DFT results

Task: estimate the B3LYP-D4/C-PCM result for the first transition state in the aqueous cleavage of the Si-O bond of Si(OH)3-OGa(OH)2(H2O) (a cluster model of a silicate of Ga) by water (helped by H3PO4) (3 further explicit waters, etchant at 1 mol/L, associative path; at this point: Si-O forms).
Answer: r(Si–O_leaving) 1.633 angstrom, imaginary-mode frequency νi (magnitude) 135 cm⁻¹, Si···O distance for the bond being formed 2.315 angstrom and bond angle between the attacking and departing groups 85 degrees

Q: What does B3LYP-D4/C-PCM give for the third transition state in the aqueous cleavage of the Si-O bond of SiF3-OSiH3 (a cluster model of SiO2) by F⁻ (3 further explicit waters, etchant at 1 mol/L, associative path; at this point: 3 H transfers)?
A: The r(Si–O_leaving) is 1.813 angstrom and the imaginary-mode frequency νi (magnitude) is 527 cm⁻¹.

Q: What does B3LYP-D4/C-PCM give for the second intermediate in the aqueous cleavage of the Si-O bond of Si(OH)2F-OSi(OH)3 (a cluster model of SiO2) by HF with HCl (3 further explicit waters, etchant at 1 mol/L, its parts already together, associative path; at this point: adduct)?
A: The r(Si–O_leaving) is 1.880 angstrom.

Q: What does B3LYP-D4/C-PCM give for the third transition state in the aqueous cleavage of the Si-O bond of SiF3-OH by H3PO4 (3 further explicit waters, etchant at 1 mol/L, associative path; at this point: H transfer)?
A: The r(Si–O_leaving) is 1.776 angstrom and the imaginary-mode frequency νi (magnitude) is 749 cm⁻¹.

Q: What does B3LYP-D4/C-PCM give for the intermediate in the aqueous cleavage of the Si-O bond of Si(CH2NH2)(OH)2-OSiH3 (a cluster model of a low-k film or a silane's monolayer) by OH⁻ (3 further explicit waters, etchant at 1 mol/L, associative path; at this point: adduct)?
A: The r(Si–O_leaving) is 1.783 angstrom.

Task: estimate the B3LYP-D4/C-PCM result for the third transition state for Si–O bond cleavage in Si(OSiH3)3-OSiH3 (SiO2 cluster model) by H3PO4 in water (3 further explicit waters, etchant at 1 mol/L, associative path; at this point: Si-O breaks).
Answer: r(Si–O_leaving) 2.227 angstrom and imaginary-mode frequency νi (magnitude) 97 cm⁻¹

Q: What does B3LYP-D4/C-PCM give for the first intermediate in the aqueous cleavage of the Si-O bond of Si(OH)3-OSiH3 (a cluster model of SiO2) by NH2OH (by its O) (3 further explicit waters, etchant at 1 mol/L, associative path; at this point: adduct)?
A: The r(Si–O_leaving) is 1.723 angstrom.

Task: estimate the B3LYP-D4/C-PCM result for the third intermediate in the aqueous cleavage of the Si-O bond of Si(NH2)2(OH)-OSiH3 (a cluster model of silicon oxynitride) by water (3 further explicit waters, in pure water, associative path; at this point: adduct).
Answer: r(Si–O_leaving) 1.747 angstrom

Q: What does B3LYP-D4/C-PCM give for the intermediate in the aqueous cleavage of the Si-O bond of Si(OSi(OH)3)2(OH)-OSi(OH)3 (a cluster model of SiO2) by water (3 further explicit waters, in pure water, associative path; at this point: adduct)?
A: The r(Si–O_leaving) is 1.677 angstrom.

Q: What does ωB97X-D3(BJ) give for the gas-phase reaction Si(CH3)3(NHSi(CH3)3) + SiF(OH)(OSiH3)2 → Si(CH3)3(OSiF(OSiH3)2) + Si(CH3)3(NH2) (second reactant: a molecular model of a silanol beside a fluoride; surface modeled: silica)?
A: The newly formed Si–O bond distance in product 1 is 1.67 angstrom, the Si-O Mayer BO (bond formed, product 1) is 1.02, the Hirshfeld charge of the reaction-site Si atom in the first product is 0.46 e, the newly formed H–N bond distance in product 2 is 1.01 angstrom and the Mayer bond index for the H-N bond formed in the second product is 0.95.

Q: What does B3LYP-D4/C-PCM give for the second transition state in the aqueous cleavage of the Si-O bond of Si(OH)3-OTi(OH)3 (a cluster model of a silicate of Ti) by water (3 further explicit waters, in pure water, associative path; at this point: Si-O breaks)?
A: The r(Si–O_leaving) is 2.225 angstrom and the imaginary-mode frequency νi (magnitude) is 169 cm⁻¹.

Task: estimate the ωB97X-D3(BJ) result for the gas-phase reaction Si(CH3)2(N(CH3)2)2 + SiH3OH → Si(CH3)2(OSiH3)(N(CH3)2) + HN(CH3)2 (second reactant: a molecular model of a lone silanol, in its smallest model; surface modeled: silica).
Answer: newly formed Si–O bond distance in product 1 1.66 angstrom, Si-O Mayer BO (bond formed, product 1) 1.07, Hirshfeld charge of the reaction-site Si atom in the first product 0.46 e, newly formed H–N bond distance in product 2 1.01 angstrom and Mayer bond index for the H-N bond formed in the second product 0.98

Q: What does B3LYP-D4/C-PCM give for the first transition state in the aqueous cleavage of the Si-O bond of Si(OH)F2-OSiH3 (a cluster model of SiO2) by HF with H3PO4 (3 further explicit waters, etchant at 1 mol/L, its parts already together, associative path; at this point: Si-F forms and H transfer)?
A: The r(Si–O_leaving) is 1.614 angstrom, the imaginary-mode frequency νi (magnitude) is 187 cm⁻¹, the Si···F distance for the bond being formed is 2.270 angstrom and the bond angle between the attacking and departing groups is 82 degrees.

Task: estimate the B3LYP-D4/C-PCM result for the third transition state in the aqueous cleavage of the Si-O bond of SiF-O at a corner of the cage Si4O6, whose other corners bear H (a cluster model of SiO2) by HF2⁻ (3 further explicit waters, etchant at 1 mol/L, associative path; at this point: Si-O breaks and H transfer).
Answer: r(Si–O_leaving) 1.963 angstrom and imaginary-mode frequency νi (magnitude) 557 cm⁻¹

Task: estimate the B3LYP-D4/C-PCM result for the second transition structure along the aqueous reaction pathway for F⁻-mediated Si–O scission in SiO2 modeled as a Si(OH)F2-OSiH3 cluster (2 further explicit waters, etchant at 1 mol/L, associative path; at this point: Si-O forms).
Answer: r(Si–O_leaving) 1.679 angstrom, imaginary-mode frequency νi (magnitude) 52 cm⁻¹, Si···O distance for the bond being formed 2.518 angstrom and bond angle between the attacking and departing groups 176 degrees

Q: What does B3LYP-D4/C-PCM give for the first transition state in the aqueous cleavage of the Si-O bond of SiF3-OSi(OH)3 (a cluster model of SiO2) by OH⁻ (3 further explicit waters, etchant at 1 mol/L, associative path; at this point: Si-O forms and H transfer) (remark: the vibrations don't confirm a saddle)?
A: The r(Si–O_leaving) is 1.591 angstrom, the imaginary-mode frequency νi (magnitude) is 9 cm⁻¹, the Si···O distance for the bond being formed is 2.382 angstrom and the bond angle between the attacking and departing groups is 85 degrees.